{"compound": "In2O3:Re (Ia-3, [Re] = 9.5×10²⁰ cm⁻³, 3.12% of In sites)", "system": "neutral dopant in a periodic supercell, site coordinated by 6 O, undoped r2SCAN lattice parameters, site symmetry -3, without SOC", "method": "TASK on r2SCAN geometries", "remark": "not checked against measurements", "root-mean-square matrix element for electron scattering by dopants, multiplied by the cell volume, at wavevector transfer 0.62 Å⁻¹ and 1.21 eV from the band edge [eV Å³]": 25}